Simulation summary

Formula; Symmetry; System; Theory; Remark; Result
EuPd₂Si₂(103) slab; #139; outermost layer Pd, subsurface Si; r²SCAN; -; tensile surface stress averaged over directions 0.0 N/m
Ca₂MnO₄(101) slab; #139; outermost layer O, subsurface Ca, from the bulk band edges; r2SCAN+U; -; electron affinity 4.14 eV
koutekite (As₂Cu₅); -; (110) slab, outermost layer Cu, subsurface As; r²SCAN; -; outer atoms move out from slab middle (Cu) -0.26 Å
As₄BeGe₂Zn; #82; self-localized electron; r²SCAN; no self-trapped carrier was found; trapping energy 0.00 eV